Computed values

Mo₂ReS₈W (#156), +2% equibiaxial strain in (0001); PBE+D3(BJ) (remark: doubtful: the average over energy may be far from the value at the Fermi level itself, and can even change the other way); density of states within about 0.4 eV of the Fermi energy 0.259 states/eV per atom
O₄SiSn (#216), 1.5 GPa; DFT-PBEsol; lowest optical phonon frequency at Γ (imaginary shown as negative) -134.2 cm⁻¹; mean electronic dielectric constant ε∞ 2.218
cubic As₂Ni; PET-OMAD-S (machine-learned potential); polycrystalline longitudinal elastic wave velocity vl 5.115 km/s; shear sound speed (polycrystalline) 2.687 km/s; Debye temperature ΘD from the average sound velocity 358.1 K
TaNbO5 (P2/m), +2.4% biaxial strain in the (001) plane, other dimensions held; DFT-PBEsol; conduction-band effective mass 1.27 m₀
Se₂Te₂VY (#187); optB88-vdW; magnetization M 0.00 μB/atom
SnTi₃ (#221); MACE-MPA-0 (machine-learned potential); volume 18.0 A^3/atom
CdPb₂SeTe₂ (#107), +3% equibiaxial strain in (001); DFT-PBE; volume 33.0 A^3/atom
K₃Mn₆O₁₃ (#12); PBE+U; magnetization M 0.86 μB/atom